RuCuAl2 intermetallic (space group P4/mmm) | DFT-PBE (remark: doubtful: it includes the strain energy of another functional's geometry) | energy of formation: -0.48 eV/atom
MgPbS2 (space group R3m) | PET-MAD-S 1.6 (machine-learned potential) | energy of formation: -1.03 eV/atom
Sc2Se2Te (space group R3m) | MACE-MPA-0+D3(BJ) (machine-learned potential) | energy of formation: -1.52 eV/atom
strontium hafnium tin oxide (Sr2HfSnO6) (space group I4/m) | DFT-PBE | energy of formation: -2.86 eV/atom
Zr3GeO8 (space group Pmmm) | SevenNet-0 (machine-learned potential) | energy of formation: -2.85 eV/atom
Cs2PdBr3Cl (space group Amm2) | DFT-r2SCAN | energy of formation: -1.53 eV/atom
AuZn3 (space group Pm-3m) | DFT-PBEsol | energy of formation: -0.13 eV/atom; vs observed: AuZn3 (Pm-3n): formation enthalpy -93.8 kJ/mol (298 K)
MoSn2 intermetallic (space group P6422) | DFT-PBE | energy of formation: 0.20 eV/atom